crystal & symmetry & system & functional & result \\
\hline
NbPt$_2$ & Immm & Sb at the Nb position, 1 in every 9 substituted & r2SCAN & cell length a 2.815 angstrom; lattice constant b 3.986 angstrom; length of lattice vector c 8.537 angstrom; average distance from the dopant site to its 12 nearest neighbors 2.863 angstrom; volume change per atom 0.934 % \\
La$_2$Cu$_2$O$_5$ & Pbam & Pb at the Cu position, 1 in every 8 substituted & r2SCAN & cell length a 5.630 angstrom; lattice constant b 10.58 angstrom; length of lattice vector c 3.880 angstrom; average distance from the dopant site to its 4 nearest neighbors 2.252 angstrom; volume change per atom 3.829 % \\